## BaAl2HfO6 [R32]
HSE results
computed energy gap: 4.69 eV